Calculated properties

According to ωB97M-V/SMD//B3LYP-D4 with no outer waters, the [TeO(OH)<sub>5</sub>]⁻ anion in water (octahedral, spin multiplicity 1) has a q<sub>IAO</sub>(Te) of 2.78 e, an average net charge per OH⁻ ligand from IAO population analysis of -0.52 e, an IAO atomic charge of the oxido ligand of -1.17 e and a net atomic charge of the most positive H from IAO population analysis of 0.404 e. At the ωB97M-V/SMD//B3LYP-D4 with no outer waters level, aqueous [TeO(C2O4)(OH)3]⁻ (distorted octahedral, singlet, ligand bound by 2 carboxyl O; ligand, in any protonation state: oxalate) shows a q<sub>IAO</sub>(Te) of 2.78 e, an intrinsic atomic orbital charge on the oxalate ligand of -1.29 e, an IAO atomic charge of the oxido ligand of -1.10 e, an average net charge per OH⁻ ligand from IAO population analysis of -0.47 e and a net atomic charge of the most positive H from IAO population analysis of 0.420 e.